First-principles data

| crystal | space group | system | theory | remark | result | expt. |
|---|---|---|---|---|---|---|
| LiMgIr$_4$Sn$_4$ | Pmm2, No. 25 | 1/1 superlattice | MACE-MPA-0 (machine-learned potential) | - | arithmetic mean of the Voigt and Reuss shear moduli 42.55 GPa; Hill-averaged Young's modulus 114.0 GPa; highest Γ-point phonon frequency of the simulation cell 378.5 1/cm; ν (Hill average) 0.340; longitudinal sound speed in the polycrystalline material 3.942 km/s; v$_t$ (polycrystal) 1.941 km/s | - |
| Mo$_4$AlRuN$_2$ | P$\bar{6}$m2, No. 187 | 2/2 superlattice | PET-MAD-S 1.6 (machine-learned potential) | - | formation energy from the elements -0.29 eV atom⁻¹ | - |
| KInAs | C2/m, No. 12 | - | hybrid DFT (HSE06) | - | V/N 31.3 Å³/atom | - |
| rock-salt MgTe | - | - | DFT (r2SCAN) | - | median ħω of optical transitions 4.892 eV | - |
| CrMnAsP | Pm, No. 6 | 1/1 superlattice | DFT (LDA) | - | density of states within about 0.4 eV of the Fermi energy 0.651 states/eV per atom; spin polarisation near the Fermi level -4.64 %; maximum local spin moment 2.252 Bohr magnetons | - |
| CrFePt2 | Pmm2 | - | DFT-PBEsol | not the ground state; doubtful | density of states within about 0.4 eV of the Fermi energy 1.032 states/eV per atom; spin polarisation near the Fermi level -0.58 %; maximum local spin moment 2.602 Bohr magnetons | - |
| MgZnC | P4/mmm, No. 123 | 4/4 superlattice | hybrid DFT (HSE06) | - | V/N 12.3 Å³/atom | - |
| ZrNbMo2SiGe | P21 | 2 + 2 superlattice | DFT (r2SCAN) | - | mean bond length at the Si site for 9-fold coordination 2.667 angstrom; mean bond length at the Ge site for 9-fold coordination 2.697 angstrom | - |
| MgZnO$_2$ | P4/nmm, No. 129 | 2/2 superlattice | hybrid DFT (HSE06) | - | calculated band gap 3.79 eV | Mg0.5Zn0.5O (alloy): band gap 4.5 eV (film) |
| TiCoSi | Pnma, No. 62 | - | hybrid DFT (HSE06) | - | density of states within about 0.4 eV of the Fermi energy 0.471 states/eV per atom | - |
| MgPb$_2$SnSe$_4$ | C2/m, No. 12 | - | DFT-PBEsol | - | formation energy from the elements -0.67 eV atom⁻¹ | - |
| CsBaSb | P63/mmc | - | vdW-DF-C09 | - | C$_{33}$ 46.44 GPa; C$_{44}$ 19.01 GPa; highest Γ-point phonon frequency of the simulation cell 104.3 1/cm; ν (Hill average) 0.224; longitudinal sound speed in the polycrystalline material 3.034 km/s; v$_t$ (polycrystal) 1.810 km/s | - |
| Ca$_2$MoWO$_8$ | P2/c, No. 13 | 2/2 superlattice | PET-OMat-S (machine-learned potential) | - | V/N 13.5 Å³/atom | - |
| Ag$_2$ScAlO$_4$ | P2/c, No. 13 | 2/2 superlattice | mBJ | - | m$_h$* (harmonic average over directions) 1.712 m_e | - |
| Mg$_2$TaPt$_3$ | P4/mmm, No. 123 | - | PET-MAD-S 1.6 (machine-learned potential) | - | V/N 15.8 Å³/atom | - |
| Nb$_2$RuCo$_3$ | R$\bar{3}$m, No. 166 | - | TASK | - | density of states within about 0.4 eV of the Fermi energy 1.320 states/eV per atom | - |
| MgMnSe$_2$ | P4/mmm, No. 123 | 1/1 superlattice | HISS | not the ground state | calculated band gap 1.49 eV | - |
| Pd$_2$AlGa | P4/mmm, No. 123 | 2/2 superlattice | DFT-PBEsol | - | K$_0$ 163 GPa | - |
| HfVSe$_2$S$_2$ | P$\bar{3}$m1, No. 164 | 2/2 superlattice | r²SCAN+rVV10 | - | density of states within about 0.4 eV of the Fermi energy 0.491 states/eV per atom; spin polarisation near the Fermi level 79.38 %; maximum local spin moment 1.433 Bohr magnetons | - |
| Mo3WTe2S2Se4 | Pm | 2 + 2 superlattice | HSE06+D3 | doubtful: two programs disagree under rev-vdW-DF2 | calculated band gap 0.88 eV | - |
| V$_4$InGaC$_2$ | P$\bar{3}$m1, No. 164 | 2/2 superlattice | MACE-MPA-0 (machine-learned potential) | - | K$_0$ 167 GPa | - |
| Sr$_2$AgMg | P2$_1$/m, No. 11 | - | DFT (r2SCAN) | - | formation energy from the elements -0.14 eV atom⁻¹ | - |
| Na$_2$SrSeS | P3m1, No. 156 | 3/3 superlattice | DFT-PBEsol | - | formation energy from the elements -1.46 eV atom⁻¹ | - |
| LiLa$_2$AuO$_2$S$_2$ | P$\bar{4}$m2, No. 115 | - | DFT-PBEsol | - | crystal density 6.910 g/cc; average nearest-neighbour interatomic distance 2.442 angstrom; cell parameter a 4.012 angstrom; unit-cell parameter c 8.625 angstrom; mean bond length at the S site for 4-fold coordination 2.531 angstrom | - |